First-principles data

At the r2SCAN level, tetragonal ZrTaNi₂Ge₄ (space group P4mm) shows a density of states N(E) averaged over approximately EF ± 0.2 eV of 0.745 states/eV per atom.

At the PBEsol level, orthorhombic Bi₂SbTe₄ (space group Imma) shows a heat of formation of -0.12 eV/atom.

According to evGW0@r2SCAN, orthorhombic BaPbAl₄Se₄Te₄ (space group C222) has a computed VBM–CBM gap of 2.56 eV.

According to PET-MAD-S 1.6 (machine-learned potential), orthorhombic CdAlCl₅ (space group Immm) (remark: without LO-TO splitting) has a top zone-centre optical mode of 342 cm⁻¹.